Calculated properties

| formula | symmetry | case | theory | separation of the gallium–nitrogen neighbours most extended by the load at 12.5% applied tensile strain [Å] | separation of the gallium–nitrogen neighbours most extended by the load at 13.9% applied tensile strain [Å] | separation of the gallium–nitrogen neighbours most extended by the load at 15% applied tensile strain [Å] | separation of the gallium–nitrogen neighbours most extended by the load at 15.6% applied tensile strain [Å] | separation of the gallium–nitrogen neighbours most extended by the load at 16.2% applied tensile strain [Å] | separation of the gallium–nitrogen neighbours most extended by the load at 17.5% applied tensile strain [Å] |
|---|---|---|---|---|---|---|---|---|---|
| GaN | P6_3mc | periodically ordered alloy containing 1 Fe_Ga per 8 Ga lattice sites, wurtzite structure, neutral Ga7FeN8 cell of symmetry P3m1, in tension along [0001], other stresses relaxed | r²SCAN | 2.190 | 2.258 | 2.304 | 2.336 | 2.382 | 2.489 |